DFT results

Sr2CoVO6 in Cm, no. 8; PBE+U; E_form: -2.54 eV/atom
WVS2Se2 in P3m1, no. 156, (0001) in-plane biaxial strain of -2%; PBE+rVV10L; electronic DOS in a window of about ±0.2 eV centered on the Fermi energy: 0.262 states/eV per atom; spin polarization P close to the Fermi level: -25.47 %; highest spin magnetic moment among all atomic sites: 0.722 μ_B
In4Al3P7 in R3m; PET-MAD-S 1.6 (machine-learned potential); G_Hill: 36.34 GPa; Young's modulus (Voigt–Reuss–Hill average): 93.09 GPa; C11: 125.7 GPa; C12: 47.63 GPa; C13: 37.26 GPa; C33: 141.1 GPa
Cr3Co9O16 in C222; PBE+U; highest spin magnetic moment among all atomic sites: 3.000 μ_B
MoPt2-type VPt2; PBEsol; electronic DOS in a window of about ±0.2 eV centered on the Fermi energy: 0.678 states/eV per atom; average vF: 4.690 10⁵ m/s; intraband plasma frequency ωp (isotropic average): 5.722 eV; ρ0λ averaged over transport directions: 8.329 10⁻¹⁶ Ω m²
SrAuAs in P6_3/mmc, no. 194, (10-10) in-plane biaxial strain of +1.5%; PBE (remark: without LO-TO splitting); maximum zone-center phonon frequency (no LO-TO splitting): 148 cm⁻¹
Sr2CoMnO5 in P4/mmm, no. 123, [001] axis strained uniaxially by +2.4%; revPBE; atomic volume: 13.1 A^3/atom
Pb2SbF in P4/mmm, no. 123; PBEsol; atomic volume: 26.9 A^3/atom